DFT results

[EAM (force field)] CoPd2Au2Cu (Pm): G_VRH = 43.59 GPa, polycrystalline Young's modulus (Hill) = 120.5 GPa, Poisson's ratio νH in the Hill approximation = 0.382, polycrystalline P-wave velocity = 4.065 km s⁻¹, polycrystalline shear wave velocity = 1.774 km s⁻¹, Debye temperature from elastic constants = 244.2 K
[EAM (force field)] CoCu2Al (R-3m) (remark: without LO-TO splitting): maximum zone-center phonon frequency (no LO-TO splitting) = 284 cm^-1
[PET-OMAD-S (machine-learned potential)] ZrTiWSi6 (P2), +0.75% biaxial strain in the (001) plane: average volume per atom = 14.5 Å3/atom
[PBE] MoAg (Cmmm): DOS near EF (about ±0.2 eV) = 0.724 states/eV per atom, mean magnitude of the group velocity on the Fermi surface = 5.423 10⁵ m/s
[MACE-MPA-0+D3(BJ) (machine-learned potential)] In3Ga5TeSe7 (Cm) (remark: without LO-TO splitting): maximum zone-center phonon frequency (no LO-TO splitting) = 283 cm^-1
[PBEsol] PtRhNiAl3 (P3m1): mass density = 9.207 g/cm3, mean nearest-neighbour distance = 2.528 angstrom, lattice parameter a = 4.197 angstrom, unit cell dimension c = 5.175 angstrom, average distance from the Pt site to its 14 nearest neighbors = 2.759 angstrom
[LDA] ZrVF6 (zirconium vanadium fluoride) (Fm-3m): net magnetization = 0.37 μB/atom
[LDA] InAl3P2As2 (Pm), +2.4% biaxial strain in the (001) plane: electron band mass = 0.11 m0
[optB88-vdW] Au4N3F3 (C2) (remark: doubtful: it includes the strain energy of another functional's geometry): ΔEf = 0.29 eV/atom
[PBE] Ti2CSn MAX phase, +2.25% shear strain between [11-20] and [1-100] (remark: doubtful: the k-mesh, or the interpolation on it, may be too coarse): DOS near EF (about ±0.2 eV) = 0.488 states/eV per atom
[PBEsol] B1 MgS: average high-frequency dielectric constant = 5.479, n∞ (orientational average) = 2.341, extraordinary minus ordinary refractive index = 0.000; vs lab value: electronic permittivity 5.11 (rock-salt), refractive index 2.271 (B1, at 589 nm)
[revTPSS] Hf2GeSiO8 (Imm2): calculated bandgap = 2.41 eV